Computed values

Crystal  Symmetry  System  Functional  Remark  Result
TaWGe  #157  titanium substitutional on tantalum, 1 out of 9  r2SCAN  -  ΔE_sub -0.50 eV
RuIn3 (100)  #136  14.0 Å thick layer  r2SCAN+rVV10  doubtful: it includes the strain energy of another functional's geometry  E_surf 1.73 J/m²